Formula & Symmetry & System & Theory & Volume per atom [Å³/atom] \\
\hline
monoclinic Ga6AlInAs7Sb & Cm & -1% [001] uniaxial strain & r²SCAN & 24.0 \\